DFT results

B₂Fe₂Tm (I4/mmm, No. 139), (103)-oriented surface; r2SCAN meta-GGA; surface energy γ: 2.2 J m⁻²
Bi₂S₂Se (Pnma, No. 62); HSE06 hybrid DFT; mean atomic volume: 28 Å³/atom
HfTiC (C2/m), dilute Ca solute; r2SCAN meta-GGA; ΔH_sol(Ca): 2.09 eV; ΔH_sol(Ca) at saturation: 2.09 eV; V(cell with one Ca solute) − V(pristine cell): 8.2 Å^3
CuAu-ordered AsGa₂P (P-4m2, No. 115); r2SCAN+rVV10; elongation of the Wulff shape: 1.01; flatness of the crystal's equilibrium form: 1; area fraction of the dominant facet family in the Wulff shape: 65 %; surface energy weighted by Wulff facet area fractions: 0.96 J m⁻²; formation energy of a 5-nanometer particle: -0.304 eV atom⁻¹; ECS sphericity: 0.92
HfNb2Re (Fm-3m); r2SCAN meta-GGA; total magnetic moment per atom: 0.0 μB/atom
PrTh (R-3m, No. 166), (0001)-oriented surface; r2SCAN meta-GGA; surface energy γ: 0.7 J m⁻²
Ag₂CdSe₂SiTe₂ (C2, No. 5); HSE06 hybrid DFT; calculated minimum vertical gap between the valence and conduction bands: 1.27 eV; calculated band gap with SOC: 1.10 eV
Al₄C₄Ge (P6₃mc, No. 186); HSE06 hybrid DFT; calculated bandgap: 1.6 eV
CsZn4P3 (P4/mmm); the study of doping limits (r2SCAN, against HSE06's band edges); n-type doping limit below the CBM: -0.23 eV; VBM-referenced Fermi energy at the hole-doping limit: -0.31 eV
Ca₃F₄₀NiTi₈ (Cm, No. 8); PBE0 (remark: the magnetic order is undecided); total magnetic moment per atom: 0.0 μB/atom
Mo₄N₃ (Imm2, No. 44); r2SCAN meta-GGA; formation energy: -0.2 eV atom⁻¹
FeMnSi₂ (P2₁, No. 4), (101)-oriented surface; r2SCAN meta-GGA; surface energy γ: 1.9 J m⁻²
Ru₄U₂Y₃ (C2/m, No. 12); r2SCAN meta-GGA; maximum atomic magnetic moment μ_max: 1.82 μB; net magnetization: 0.26 T; absolute spin polarisation at the Fermi level: 33 %; min(E_non-FM) − E_FM: 12 meV per magnetic atom
MnNi₇O₄₈Ta₁₆ (C2/m, No. 12), (110)-oriented surface; r2SCAN+U (remark: may be polar); surface energy γ: 1.7 J m⁻²
B₂Co₂Th (I4/mmm, No. 139); r2SCAN meta-GGA; mean atomic volume: 13 Å³/atom
AsSb₂Te₂ (C2/m, No. 12); r2SCAN+D4; barrier height for layer gliding: 2.65 meV/Å²